Calculated properties

compound & case & theory & remark & monolayer thickness (from the uncoated surface's top atom to the molecules', not counting H) [Å] \\
\hline
bare Cu(111) & ordered monolayer of the alkyne C14H26 (R-C≡CH → RCC* + ½ H2, R = dodecyl), 5.21 molecules per nm², 2 per cell & rev-vdW-DF2 & this kind of calculation missed its lab check & 15.3 \\